According to DFT (r2SCAN), Au₂ScLuO₆ (P2/m, monoclinic) has a lowest optical phonon at the zone centre (negative if imaginary) of 54.48 cm⁻¹. According to AM05, CsIBr₂ (R-3m, rhombohedral) has a lowest optical phonon at the zone centre (negative if imaginary) of 29.72 cm⁻¹. According to DFT (r2SCAN), KTlI2 (R3m) has a lowest optical phonon at the zone centre (negative if imaginary) of 39.85 cm⁻¹, a mean electronic relative permittivity of 3.665, a long-wavelength refractive index (mean over directions) of 1.914 and a birefringence (extraordinary less ordinary index) of -0.006. At the DFT (PBEsol) level, PdCs₂F₆ (P-3m1, trigonal) (pressure: 10 GPa) shows a lowest optical phonon at the zone centre (negative if imaginary) of 91.13 cm⁻¹, a mean electronic relative permittivity of 3.276, a long-wavelength refractive index (mean over directions) of 1.810 and a birefringence (extraordinary less ordinary index) of -0.018. At the DFT (r2SCAN) level, Al₃In₂N₃P₂ (R3m, rhombohedral) (constrained to the Ga₂Al₃N₃P₂ lattice) shows a lowest optical phonon at the zone centre (negative if imaginary) of 15.93 cm⁻¹. According to DFT (PBEsol), Sc₂Sr₂O₅ (P4/mmm, tetragonal) has a lowest optical phonon at the zone centre (negative if imaginary) of -46.44 cm⁻¹, a mean electronic relative permittivity of 4.323, a long-wavelength refractive index (mean over directions) of 2.079 and a birefringence (extraordinary less ordinary index) of -0.052. At the DFT (r2SCAN) level, Al₂GaN₃ (Imm2, orthorhombic) (pressure: 12 GPa) shows a lowest optical phonon at the zone centre (negative if imaginary) of 225.4 cm⁻¹, a mean lattice thermal conductivity at 300 K of 152.0 W/(m K) and a mean lattice thermal conductivity at 300 K with a single isotope of each element of 161.7 W/(m K). At the hybrid DFT (HSE06) level, Ba2SbZnN (P4/mmm) shows a lowest optical phonon at the zone centre (negative if imaginary) of -173.5 cm⁻¹. According to DFT (r2SCAN), PtK₂O₂ (Cmc2₁, orthorhombic) has a lowest optical phonon at the zone centre (negative if imaginary) of 18.23 cm⁻¹, a mean electronic relative permittivity of 3.930 and a long-wavelength refractive index (mean over directions) of 1.982. At the optB88-vdW level, Cd₄S₃Se (I4/mmm, tetragonal) shows a lowest optical phonon at the zone centre (negative if imaginary) of 47.04 cm⁻¹. At the MACE-MPA-0 (machine-learned potential) level, Ce2O2Se (P-3m1) shows a lowest optical phonon at the zone centre (negative if imaginary) of 99.49 cm⁻¹. At the rev-vdW-DF2 level, PtGe2 (Fm-3m) (on the lattice of PtSn2) shows a lowest optical phonon at the zone centre (negative if imaginary) of 70.27 cm⁻¹. At the DFT (PBEsol) level, AlZr₂HfC₄ (Pmmm, orthorhombic) shows a lowest optical phonon at the zone centre (negative if imaginary) of 136.0 cm⁻¹, an electron-phonon coupling constant λ of 0.484 and an electrons' mean free path at 300 K of 6.707 nm. At the MACE-MPA-0 (machine-learned potential) level, Hf3VN4 (P-6m2) shows a lowest optical phonon at the zone centre (negative if imaginary) of 75.81 cm⁻¹. According to DFT (r2SCAN), Cs₃SO₄F (P-43m, cubic) has a lowest optical phonon at the zone centre (negative if imaginary) of -35.73 cm⁻¹. At the DFT (PBEsol) level, TiNb₂SiC₄ (P3m1, trigonal) shows a lowest optical phonon at the zone centre (negative if imaginary) of 85.40 cm⁻¹.